Simulation summary

Crystal, Space group, Method, ΔE_mix vs. I212121 AgInNI and I212121 AuInNI [meV per atom]
Ag3AuIn4N4I4, C2, PBE+D3(BJ), -3.464